Within r2SCAN+U, Mg₈Ni₃Mn₂O₁₃ (P1) is found to have a magnetic moment of 0.08 Bohr magnetons per atom. Within r²SCAN, Li₆BeO₄ (Pmmn) is found to have a magnetic moment of 0.00 Bohr magnetons per atom. wurtzite-derived Zn₂PN₃ was studied in HSE06, where its magnetic moment equals 0.00 Bohr magnetons per atom. Ba₂CaZn₂As₂F₄ (I4/mmm) was studied in r²SCAN, where its magnetic moment equals 0.00 Bohr magnetons per atom. Within r²SCAN, quaternary Heusler TiFeCoAl is found to have a magnetic moment of 0.00 Bohr magnetons per atom. Within r²SCAN, Ti2Ni2In (P4/mbm) is found to have a magnetic moment of 0.00 Bohr magnetons per atom. Within r2SCAN+U, Pb₃Zn₃W₂O₁₂ (Ia-3d) is found to have a magnetic moment of 0.00 Bohr magnetons per atom. Within r2SCAN+rVV10, Cs₃SbF₆ (R3) is found to have a magnetic moment of 0.00 Bohr magnetons per atom. Within r2SCAN+U, Nb₄VO₅ (R-3m) (remark: the magnetic order is undecided) is found to have a magnetic moment of 0.08 Bohr magnetons per atom. Within r2SCANh, Be3P2 (Ibam) is found to have a magnetic moment of 0.00 Bohr magnetons per atom. Within r2SCAN+rVV10, BaPt2As (I41/amd) is found to have a magnetic moment of 0.00 Bohr magnetons per atom. Within r2SCAN+U, CaCo₃Ti₄O₁₂ (Im-3) (remark: the magnetic order is undecided) is found to have a magnetic moment of 0.45 Bohr magnetons per atom. CH (R-3m) was studied in rev-vdW-DF2, where its magnetic moment equals 0.00 Bohr magnetons per atom. Within r²SCAN, Rb₄Pt₃S₅ (P6₃/mcm) is found to have a magnetic moment of 0.00 Bohr magnetons per atom. Within r²SCAN, TmCuTe₂ (P2/m) (remark: 4f moments left out) is found to have a magnetic moment of 0.00 Bohr magnetons per atom. Within r²SCAN, Mg2BeN2 (R-3m) is found to have a magnetic moment of 0.00 Bohr magnetons per atom.